{"compound": "MoPd4Ag", "space_group": "No. 47", "system": "+1.2% isotropic strain within the (010) plane", "method": "optPBE-vdW", "density of states within about 0.2 eV of the Fermi level [states/eV per atom]": 0.612, "energy relative to the unstrained cell [meV/atom]": 2.599, "mean in-plane stress, positive in tension [GPa]": 2.156}